Simulation summary

compound & system & functional & remark & out-of-plane E-field in the film (negative if depolarizing) [MV/cm] \\
\hline
wurtzite-phase Al$_{0.67}$Sc$_{0.33}$N(0001) layer between two molybdenum (110) contacts held at the same potential & 8 cation planes thick, ordered alloy with zigzag chains of the rarer cation, bcc Mo strained to fit the film, single domain, with In in place of all the outermost cations at its top interface, polarized away from the top interface & LDA on r²SCAN+rVV10 geometries & not checked against measurements; an interface reacted & -0.6 \\
short-circuited TiN(111)/Hf$_{0.5}$Zr$_{0.5}$O$_{2}$(001)/TiN(111) capacitor with a polar Pca2_1 film and Ti-terminated electrodes & 8 cation planes (ordered alloy), rock-salt TiN under strain to fit the film, abrupt single-domain interfaces, polarization taken relative to cubic fluorite, W for the metal of the electrode's first plane at the top interface, polarized toward the top interface & PBEsol on r²SCAN+rVV10 geometries & not checked against measurements & 3.3 \\
MFM capacitor at V = 0 (film: Pca21 HfO$_{2}$ (001), both electrodes: Mo (110)) & 8 cation planes thick, bcc Mo strained to fit the film, abrupt single-domain model, polarization counted from cubic fluorite, with 1 O removed for each outermost cation at its top interface, polarized toward the top interface & PBEsol on r²SCAN+rVV10 geometries & not checked against measurements & -5.3 \\
MFM capacitor at V = 0 (film: Pca21 Hf$_{0.5}$Zr$_{0.5}$O$_{2}$ (001), both electrodes: Mo (110)) & 8-cation-layer monodomain film, cation-ordered, biaxially strained by -2%, sharp interfaces, bcc Mo electrodes strained to the film lattice, P referenced to cubic fluorite & r²SCAN+rVV10 & not checked against measurements & 1.4 \\
RuAl(001)/PbTiO$_{3}$(001)/RuAl(001) capacitor (P4mm film, Ru-terminated electrodes) under short-circuit boundary conditions & 16 cation planes thick, ending in TiO$_{2}$ below and PbO above, CsCl-type RuAl strained to fit the film, abrupt single-domain model, polarized toward the top interface & PBEsol on r²SCAN+rVV10 geometries & not checked against measurements; the electrode is strained by up to 8.0% & -0.6 \\
zero-bias junction of w-Al$_{0.86}$Sc$_{0.14}$N(0001) with Ta-terminated TaN(111) on both sides & ferroelectric: 8 cation layers, single domain, ordering: zigzag minority-cation chains, electrodes: rock-salt TaN strained to the ferroelectric, interfaces: abrupt & TASK on r²SCAN+rVV10 geometries & not checked against measurements; an electrode reconstructed & 1.0 \\
a shorted capacitor of polar (Pca21) ZrO2 (001) between Ni-ended NiSi2(001) electrodes & 8 cation planes thick, fluorite-type NiSi2 strained to fit the film, abrupt single-domain model, polarization counted from cubic fluorite & LDA on r²SCAN+rVV10 geometries & not checked against measurements; the electrode is strained by up to 5.8% & 3.3 \\
wurtzite-phase Al$_{0.67}$Sc$_{0.33}$N(0001) layer between two platinum (111) contacts held at the same potential & 8 cation planes thick, ordered alloy with zigzag chains of the rarer cation, fcc Pt strained to fit the film, single domain, with In in place of all the outermost cations at its top interface, polarized away from the top interface & RPBE on r²SCAN+rVV10 geometries & not checked against measurements; an interface reacted & -2.4 \\